In$_{2}$MgO$_{4}$ (space group Imma), substitutional Ag on the Mg site (Ag$_\text{Mg}$), 1 in 4; DFT-HSE06 (remark: doubtful); theoretical widest gap in the density of states around E$_{F}$: 1.396 eV
KCN (space group Pmmn), (001) surface, 10.5 Å film; PBEsol+D3(BJ) (remark: doubtful: it includes the strain energy of another functional's geometry); surface energy σ: 0.39 J m⁻²
ordered In$_{0.875}$Al$_{0.125}$As$_{0.625}$Sb$_{0.375}$ (space group Pm), substitutional P on the Sb site (P$_\text{Sb}$) (site 1 of 3), 1 in 6; DFT-HSE06; theoretical widest gap in the density of states around E$_{F}$: 0.290 eV; theoretical energy of the lowest unoccupied state relative to the highest occupied state: 0.290 eV
ordered LaP$_{0.2}$Sb$_{0.8}$ (space group I4/mmm); HSEsol; DOS within ~0.2 eV of E$_{F}$: 0.061 states/eV per atom